DFT results

Q: What does r²SCAN give for Si [No. 227] (under [210] uniaxial tensile stress)?
A: The [001] lateral strain at a longitudinal tensile strain of 15% is -5.4 %, the [001] lateral strain at a longitudinal tensile strain of 17.5% is -6.7 %, the [001] lateral strain at a longitudinal tensile strain of 20% is -8.3 %, the [001] lateral strain at a longitudinal tensile strain of 22.5% is -10.6 % and the [001] lateral strain at a longitudinal tensile strain of 25% is -13.0 %.

Task: estimate the r2SCAN+rVV10 result for a slab model of the orthorhombic Pca21 HfO2 (001) surface (free-standing, 6 cation layers) (polar axis along c, under -1.5% biaxial strain, clean surfaces labeled by the as-cut polarization) (remark: not checked against measurements; the film left that phase as it relaxed, and what it became depends on the search).
Answer: effective CN in cation plane 1, counted from the surface toward which the polarization points 4.8, effective CN in cation plane 2, counted from the surface toward which the polarization points 6.2, effective CN in cation plane 3, counted from the surface toward which the polarization points 6.5, effective CN in cation plane 4, counted from the surface toward which the polarization points 6.5, effective CN in cation plane 5, counted from the surface toward which the polarization points 6.2 and effective CN in cation plane 6, counted from the surface toward which the polarization points 4.8

Task: estimate the r2SCAN+rVV10 result for the etch step (*O)SiF3 + Cl2(g) → *OCl + SiClF3(g) (Cl2 breaking the last Si-O back bond; once the site has reacted with 1 HF) on OH-terminated α-quartz SiO2(0001) (geminal silanols, 9.7 OH/nm²) (in-plane cell area of 1.44 nm²) (remark: so low a frequency is only rough).
Answer: ν_imag(TS) (lower bound) 108 cm-1

Task: estimate the HSE06 result for monoclinic (P21/c) Hf0.5Zr0.5O2 with Al on 12.5% of the cation sites and Ta on 12.5% of the cation sites (stress-free, one quasi-random Hf12Zr12Al4Ta4O64 cell) (remark: not checked against measurements).
Answer: calculated E_g (counting any defect levels) 5.11 eV

Q: What does r²SCAN give for the 24 Zn atoms in amorphous InGaZnO4 (no defects, quench #7) (remark: not checked against measurements; a learned potential made the glass)?
A: The mean initial-state ΔE_B(Zn 1s) for the 17 sites with Zn–O coordination number 4 (zero at the mean of all Zn sites) is 0.08 eV and the mean initial-state ΔE_B(Zn 1s) for the 5 sites with Zn–O coordination number 5 (zero at the mean of all Zn sites) is -0.15 eV.

Q: What does r2SCAN+rVV10 give for the reaction O-H* + Hf(OtBu)4 → O-Hf(OtBu)3* + tBuOH (first ligand exchange) on hydroxylated α-Al2O3(0001), with 15.3 bridging OH per nm² (1.37 nm² cell)?
A: The Hf-O bond length of the newly formed bond in the product is 2.03 Å.

Task: estimate the PBEsol on r2SCAN+rVV10 geometries result for anatase TiO2 with 4 interstitial H and 1 Ti vacancy in 16 formula units (space group P-4, lowest-energy configuration sampled, fully relaxed at zero pressure, a ≤ b in the parent anatase frame) (remark: this method missed its lab check).
Answer: aa component of the electronic dielectric tensor 6.59, high-frequency relative permittivity ε_∞ in the b direction 6.59 and ε^∞_cc 5.77

Task: estimate the r²SCAN result for the 98 O atoms in amorphous oxide with a metal composition of In:Ga:Zn = 3:1:1 (no defects, quench #3) (remark: not checked against measurements; a learned potential made the glass).
Answer: initial-state O 1s BE shift vs. the overall O mean, averaged over the 14 atoms with 2 In and 1 Ga nearest neighbors -0.04 eV, mean O 1s core-level binding-energy shift for the 9 sites with 2 In, 1 Ga and 1 Zn nearest neighbors (initial state, relative to the mean of all O sites) 0.33 eV, initial-state O 1s BE shift vs. the overall O mean, averaged over the 6 atoms with 2 In and 2 Zn nearest neighbors -0.13 eV, mean initial-state ΔE_B(O 1s) for the 11 sites with O–In coordination number 3 (zero at the mean of all O sites) -0.25 eV, initial-state O 1s BE shift vs. the overall O mean, averaged over the 6 atoms with 3 In and 1 Ga nearest neighbors 0.15 eV and initial-state O 1s BE shift vs. the overall O mean, averaged over the 13 atoms with 3 In and 1 Zn nearest neighbors 0.04 eV